First-principles data

Q: What does r2SCAN give for Sr3In2O6 (space group I4/mmm) (+1.5% biaxial strain in the (001) plane, other dimensions held)?
A: The mean distance to the nearest neighbour is 2.201 Å, the shortest distance from O to its first shell of neighbours is 2.069 Å and the longest distance from O to its first shell of neighbours is 2.130 Å.

Q: What does r2SCAN give for V2RbS2O (space group No. 123) (lattice fixed to that of CsV2S2O)?
A: The mean distance to the nearest neighbour is 2.435 Å and the mean distance from the Rb site to its 22 nearest neighbours is 3.914 Å.

Q: What does PBEsol give for CsTmTe2 (space group No. 166) (lattice fixed to that of TmTlTe2)?
A: The mean distance to the nearest neighbour is 3.082 Å and the mean distance from the Cs site to its 6 nearest neighbours is 3.468 Å.

Task: estimate the r2SCAN result for Cu4BaSe3 (space group No. 63) (ε_biax = +3% in the (100) plane, all other strains zero).
Answer: mean distance to the nearest neighbour 2.548 Å, shortest distance from Cu to its first shell of neighbours 2.404 Å and longest distance from Cu to its first shell of neighbours 2.965 Å

Task: estimate the PBEsol result for CrRh3 (space group Pm-3m) (+2% biaxial strain in the (001) plane, other dimensions held).
Answer: mean distance to the nearest neighbour 2.670 Å, shortest distance from Rh to its first shell of neighbours 2.670 Å and longest distance from Rh to its first shell of neighbours 2.697 Å

Task: estimate the r²SCAN+rVV10 result for ZnSnS2 (space group No. 186) (lattice fixed to that of SnZnSe2).
Answer: mean distance to the nearest neighbour 2.507 Å and mean distance from the S site to its 3 nearest neighbours 2.509 Å

Q: What does r2SCAN give for D1a Cu4Ti (ε_biax = +4.5% in the (001) plane, all other strains zero)?
A: The mean distance to the nearest neighbour is 2.650 Å, the shortest distance from Ti to its first shell of neighbours is 2.662 Å and the longest distance from Ti to its first shell of neighbours is 2.701 Å.

Task: estimate the r2SCAN result for Ga2NbTiAs2 (space group No. 99) (lattice fixed to that of TiNbSi2As2).
Answer: mean distance to the nearest neighbour 2.546 Å and mean distance from the Ga site to its 8 nearest neighbours 2.619 Å

Q: What does r2SCAN give for InGa5AsBi5 (space group P3m1) (on the lattice of InGa5AsSb5)?
A: The mean distance to the nearest neighbour is 2.617 Å and the mean distance from the Bi site to its 4 nearest neighbours is 2.671 Å.

Task: estimate the r2SCAN result for Cr5V3 (space group No. 123) (ε_biax = +2% in the (110) plane, all other strains zero).
Answer: mean distance to the nearest neighbour 2.477 Å, shortest distance from V to its first shell of neighbours 2.503 Å and longest distance from V to its first shell of neighbours 2.584 Å

Task: estimate the r2SCAN result for Ca4Zn2N2BiSb (space group P4/mmm) (+3% shear strain between [001] and [110]).
Answer: mean distance to the nearest neighbour 2.451 Å, shortest distance from Bi to its first shell of neighbours 3.205 Å and longest distance from Bi to its first shell of neighbours 3.557 Å

Q: What does r2SCAN give for D022 Pd3Ta (+2.4% strain along [100], no Poisson relaxation)?
A: The mean distance to the nearest neighbour is 2.790 Å, the shortest distance from Ta to its first shell of neighbours is 2.789 Å and the longest distance from Ta to its first shell of neighbours is 2.836 Å.

Q: What does r2SCAN give for Ni4Hf8As3P (space group No. 8) (ε_biax = +1.5% in the (001) plane, all other strains zero)?
A: The mean distance to the nearest neighbour is 2.531 Å, the shortest distance from Ni to its first shell of neighbours is 2.335 Å and the longest distance from Ni to its first shell of neighbours is 3.023 Å.

Task: estimate the r2SCAN result for Be4CsSb3 (space group No. 123) (lattice fixed to that of CsBe4As3).
Answer: mean distance to the nearest neighbour 2.526 Å and mean distance from the Sb site to its first shell of neighbours 2.418 Å

Q: What does r2SCAN give for Ir2NbGe2 (space group I4/mmm) (on the lattice of Co2NbGe2)?
A: The mean distance to the nearest neighbour is 2.374 Å and the mean distance from the Ir site to its 4 nearest neighbours is 2.331 Å.

Q: What does r2SCAN give for Ni3Sb2 (space group No. 72) (lattice fixed to that of Pd3Sb2)?
A: The mean distance to the nearest neighbour is 2.606 Å and the mean distance from the Ni site to its 10 nearest neighbours is 2.843 Å.